Simulation summary

Compound & Symmetry & Case & Method & Remark & Equilibrium activation energy Q for diffusion via V vacancies in the V-rich limit, measured from its lowest-energy site [eV] & Activation energy for N-vacancy-mediated diffusion at equilibrium under V-rich conditions, referenced to the most stable site [eV] & Activation energy for V-vacancy-mediated diffusion at equilibrium under N-rich conditions, referenced to the most stable site [eV] & Q (V_N mechanism, equilibrium, N-rich, from the most stable site) [eV] \\
\hline
hexagonal vanadium nitride & P$\bar{6}$m2, no. 187 & dissolved Cu, rich conditions defined by equilibrium with the elemental solids or by vacancy formation energies falling to zero, other intermetallic or compound phases disregarded & RPBE on r2SCAN geometries & the same calculation in r2SCAN missed its lab check; this route is in doubt & 5.97 & 4.56 & 4.03 & 10.39 \\